Computed values

An O atom (bonded to 1 In and 2 Ga; 2.77 Å from the defect) at an O vacancy (charge 0; the missing O was bonded to 3 In and 1 Ga; nearest metals In at 1.7 Å, In at 2.2 Å, Ga at 2.2 Å, In at 2.3 Å and Ga at 3.5 Å) in glassy InGaZnO₄ was studied in r²SCAN (remark: not checked against measurements; a learned potential made the glass; it may ionize in a larger cell; with the core hole its sign may differ), where its initial-state O 1s binding-energy shift (relative to its element's mean in the defect-free film) equals -0.16 eV and its initial-state O 1s binding-energy shift (relative to the same atom without the defect) equals 0.16 eV.